First-principles data

interstitial Mn in amorphous Si3N4, net charge +1, mean of the cells by DFT (r2SCAN) (remark: not checked against measurements; a learned potential made the glass; the guest binds to a flaw of the glass in some cells; a lower path may be missing) → effective migration barrier over 10 Å, measured from the lowest site 3.54 eV
interstitial Ir atom in organosilicate glass (SiCOH) with CH3:Si = 1:1, net charge 0, mean of the cells by r²SCAN+rVV10 on r²SCAN geometries (remark: not checked against measurements; the glass is a bond-switching model; a saddle is unconfirmed) → effective migration barrier over 10 Å, measured from the lowest site 2.38 eV
interstitial Mo in amorphous GeO2, net charge 0, mean of the cells by PBEsol on r²SCAN geometries (remark: not checked against measurements; a learned potential made the glass; a saddle is unconfirmed; a lower path may be missing) → effective migration barrier over 10 Å, measured from the lowest site 3.76 eV
interstitial Zn in amorphous Ta3N5, net charge +2, mean of the cells by DD-PBE0 on r²SCAN geometries (remark: not checked against measurements; a learned potential made the glass; a lower path may be missing) → effective migration barrier over 10 Å, measured from the lowest site 2.84 eV